First-principles data

PBEsol gives Sr2HfZrO6 (P4/mmm) a shear modulus (VRH average) of 99.96 GPa, an isotropic Young's modulus in the Voigt–Reuss–Hill (VRH) scheme of 250.9 GPa, a second-order elastic constant C11 of 297.1 GPa, a second-order elastic constant C12 of 138.7 GPa, a second-order elastic constant C13 of 75.89 GPa and a second-order elastic constant C33 of 359.4 GPa.
PET-OMat-S (machine-learned potential) predicts that NbCr2Ga (Ama2) has a shear modulus (VRH average) of 66.76 GPa, an isotropic Young's modulus in the Voigt–Reuss–Hill (VRH) scheme of 174.1 GPa, a max. Γ phonon freq. (computed cell) of 284.3 1/cm and a ΔE_mix vs. Pm-3n Cr3Ga and Pm-3n Nb3Ga of 61.90 meV per atom.